Calculations on tetragonal NiSiP2 in P-4m2 with HSE06 (remark: doubtful: it includes the strain energy of another functional's geometry) yield a formation energy of -0.27 eV/atom.

Calculations on tetragonal ZnAgCaSi2 in I-4m2 with SCAN (remark: doubtful: it includes the strain energy of another functional's geometry) yield a formation energy of -0.32 eV/atom.

With LDA, we obtain for triclinic AuRbS2O8 in P-1 (remark: doubtful: it includes the strain energy of another functional's geometry) a formation energy of -1.56 eV/atom.

Calculations on tetragonal Ge4SSeTe2 in I-42m with LDA yield a formation energy of 0.15 eV/atom.

With PBEsol, we obtain for rhombohedral AgPd2PtMg4 in R-3m a formation energy of -0.61 eV/atom.

Calculations on monoclinic SnMgAs2O8 in C2/m with MACE-MPA-0+D3(BJ) (machine-learned potential) yield a formation energy of -1.80 eV/atom.

Calculations on rhombohedral InSc2Te in R3m with r2SCAN+rVV10 (remark: doubtful: it includes the strain energy of another functional's geometry) yield a formation energy of -0.76 eV/atom.

Calculations on CaPtPdGe2 in I-4m2 with PET-OMat-S (machine-learned potential) yield a formation energy of -0.73 eV/atom.